Computed values

Al1 In3 P4 (R3m), +1.5% shear strain between [11-20] and [0001]; MACE-MPA-0 (machine-learned potential); E$_{strained}$ − E$_{unstrained}$: 0.477 meV per atom; τ: 0.406 GPa
Cr1 Se4 Te2 W2 (P3m1), -1.2% uniaxial strain along [0001]; r2SCAN+rVV10 (remark: not the ground state; doubtful); E$_{strained}$ − E$_{unstrained}$: 0.445 meV per atom; axial stress under uniaxial loading (tensile positive): -0.550 GPa
beryllium selenide (BeSe) (P4$_{2}$/mnm), +1% uniaxial strain along [001]; r²SCAN; E$_{strained}$ − E$_{unstrained}$: 0.758 meV per atom; axial stress under uniaxial loading (tensile positive): 1.361 GPa
TaNbAsP (Pc), +1.5% biaxial strain in the (010) plane; Hartree-Fock; E$_{strained}$ − E$_{unstrained}$: 9.963 meV per atom; mean in-plane normal stress in the tension-positive convention: 6.033 GPa
Br1 F2 Rb1 (R-3m), -2.25% biaxial strain in the (0001) plane; r²SCAN; E$_{strained}$ − E$_{unstrained}$: 1.544 meV per atom; mean in-plane normal stress in the tension-positive convention: -0.408 GPa
LiNbO3-type ZnTiO3 (R3c), +3% biaxial strain in the (0001) plane, other dimensions held; rigid-ion Morse (force field); E$_{strained}$ − E$_{unstrained}$: 25.45 meV per atom; mean in-plane normal stress in the tension-positive convention: 12.49 GPa
Al1 B1 P2 (P-4m2), -1% biaxial strain in the (001) plane; r²SCAN; E$_{strained}$ − E$_{unstrained}$: 2.286 meV per atom; mean in-plane normal stress in the tension-positive convention: -2.291 GPa
B1 Ga1 P2 (P-4m2), +0.5% uniaxial strain along [001]; r²SCAN; E$_{strained}$ − E$_{unstrained}$: 0.244 meV per atom; axial stress under uniaxial loading (tensile positive): 1.032 GPa
germanium oxide (GeO$_{2}$) (Ima2), +1% uniaxial strain along [100]; PET-OMat-S (machine-learned potential); E$_{strained}$ − E$_{unstrained}$: 0.266 meV per atom; axial stress under uniaxial loading (tensile positive): 0.443 GPa
Be3 Se1 Te3 Zn1 (Pm), -1% biaxial strain in the (100) plane; GGA-PBEsol; E$_{strained}$ − E$_{unstrained}$: 1.937 meV per atom; mean in-plane normal stress in the tension-positive convention: -1.424 GPa
rhombohedral Bi2Te3 (R-3m), -3.6% uniaxial strain along [1-100], other dimensions held; r2SCAN+D4; E$_{strained}$ − E$_{unstrained}$: 10.73 meV per atom; axial stress under uniaxial loading (tensile positive): -2.747 GPa
As3 Ga5 P1 Sb1 (R3m), +2.25% uniaxial strain along [11-20], other dimensions held; AM05; E$_{strained}$ − E$_{unstrained}$: 4.197 meV per atom; axial stress under uniaxial loading (tensile positive): 2.474 GPa
H1 I1 O1 Sr1 (P6$_{3}$mc), -3% biaxial strain in the (0001) plane, other dimensions held; r²SCAN; E$_{strained}$ − E$_{unstrained}$: 12.11 meV per atom; mean in-plane normal stress in the tension-positive convention: -3.038 GPa
Br6 Sc1 Sn1 Tl1 (P312), +1.5% uniaxial strain along [1-100], other dimensions held; SevenNet-l3i5 (machine-learned potential); E$_{strained}$ − E$_{unstrained}$: 0.590 meV per atom; axial stress under uniaxial loading (tensile positive): 0.323 GPa
Cd1 Mg4 S4 Se1 (I-4m2), -4.5% biaxial strain in the (110) plane; PBEsol+D3; E$_{strained}$ − E$_{unstrained}$: 16.02 meV per atom; mean in-plane normal stress in the tension-positive convention: -2.585 GPa
Ga2 In1 P3 (Cmc2$_{1}$), -1.2% biaxial strain in the (100) plane; r²SCAN; E$_{strained}$ − E$_{unstrained}$: 3.465 meV per atom; mean in-plane normal stress in the tension-positive convention: -2.124 GPa
stannite Cu$_{2}$CdSiTe$_{4}$ (I-42m), +1.5% biaxial strain in the (001) plane; LDA; E$_{strained}$ − E$_{unstrained}$: 2.368 meV per atom; mean in-plane normal stress in the tension-positive convention: 0.913 GPa
Ag2BiAsO6 (C2), +1.2% uniaxial strain along [100]; GGA-PBEsol; E$_{strained}$ − E$_{unstrained}$: 0.765 meV per atom; axial stress under uniaxial loading (tensile positive): 1.517 GPa
Cu2SiS3 (Cmc21), +2.25% biaxial strain in the (010) plane; GGA-PBEsol; E$_{strained}$ − E$_{unstrained}$: 8.744 meV per atom; mean in-plane normal stress in the tension-positive convention: 3.592 GPa
Cu8 Nb1 Ta1 Ti2 (C2/m), -1% biaxial strain in the (010) plane; PET-OMAD-S (machine-learned potential); E$_{strained}$ − E$_{unstrained}$: 2.862 meV per atom; mean in-plane normal stress in the tension-positive convention: -3.526 GPa
Cd3Zn3S2Se4 (P3m1), +0.8% uniaxial strain along [1-100]; PET-OMat-S (machine-learned potential); E$_{strained}$ − E$_{unstrained}$: 0.285 meV per atom; axial stress under uniaxial loading (tensile positive): 0.439 GPa
Mg1 O3 Zn2 (P3m1), +3% biaxial strain in the (0001) plane; PET-OMat-S+D3(BJ) (machine-learned potential); E$_{strained}$ − E$_{unstrained}$: 16.03 meV per atom; mean in-plane normal stress in the tension-positive convention: 7.020 GPa
HgTe (F-43m), -3% biaxial strain in the (001) plane; LDA; E$_{strained}$ − E$_{unstrained}$: 8.270 meV per atom; mean in-plane normal stress in the tension-positive convention: -1.331 GPa
CsRbTl2Hg2S4 (P2), -0.5% biaxial strain in the (001) plane; PET-OMat-S (machine-learned potential); E$_{strained}$ − E$_{unstrained}$: 0.077 meV per atom; mean in-plane normal stress in the tension-positive convention: -0.063 GPa